Calculated properties

Formula & Space group & Functional & Remark & Energy of formation [eV/atom] & experiment \\
\hline
Zr$_{5}$Hg & #123 & MS-PBEl & - & -0.12 & - \\
RbIF$_{2}$ & #194 & PBEsol+D3(BJ) & - & -2.14 & - \\
Ta$_{3}$W$_{6}$Nb$_{2}$Mo & #71 & PBEsol & - & -0.09 & - \\
HfPt$_{2}$B$_{2}$ & #139 & r²SCAN+rVV10 & - & -0.61 & - \\
N2IBrCl2 & P-1 & rVV10 & - & -0.29 & - \\
MgLaPt & #129 & rVV10 & - & -0.88 & - \\
ScZr$_{3}$ & #25 & r2SCAN & - & -0.02 & - \\
Al$_{2}$GeTe & #122 & r2SCAN & - & -0.27 & - \\
Cu3Au-type HfPt$_{3}$ & - & HSE06 & doubtful: it includes the strain energy of another functional's geometry & -1.26 & HfPt3 (P63/mmc): formation enthalpy -513 kJ/mol (298 K) \\
B$_{2}$PN & #122 & LDA & - & -0.62 & - \\
Sc2Zr3N4 & P-3m1 & r2SCAN & - & -1.87 & - \\
Sr$_{2}$ZnAgP$_{2}$ & #187 & r2SCAN & - & -0.79 & - \\